formula	symmetry	case	theory	remark	¹⁷O Fermi contact term [MHz]	¹⁷O anisotropic hfi parameter (A∥ − a)/2 [MHz]	¹⁷O quadrupolar coupling constant CQ [MHz]	N↑ − N↓ in the atom's Voronoi cell [electrons]
α-quartz SiO2	-	Ge_Si-Ge_Si pair, charge -1, spin 1/2, about C1 symmetry, nucleus: O with 1 Si at 1.59 Å and 1 Ge at 1.85 Å, 1.85 Å from the atom with the most spin	PBEsol on HSE06 geometries	this charge is never the stable one	-123	-23.9	-4.53	0.157
monoclinic HfO2	P21/c, #14	Co_i defect, charge +1, spin 1, about Ci symmetry, nucleus: O with 1 Co at 2.00 Å and 3 Hf at 2.09 to 2.17 Å, 2.0 Å from the atom with the most spin, mean of 2 alike	PBEsol on HSE06 geometries	-	-12.6	-3.78	-2.16	0.047